Calculations on double perovskite Ca₃TeO₆ with derived from HSE06, and from the study of self-trapping (r2SCAN, with the carrier's self-interaction removed), with any spin-orbit correction yield a calculated band gap, with any spin-orbit shift, less the depth of the self-trapped electron's level of 2.93 eV. Calculations on BiSbF₇ (space group P1) with derived from HSE06, and from the study of self-trapping (r2SCAN+rVV10, with the carrier's self-interaction removed), with any spin-orbit correction yield a calculated band gap, with any spin-orbit shift, less the depth of the self-trapped electron's level of 1.39 eV.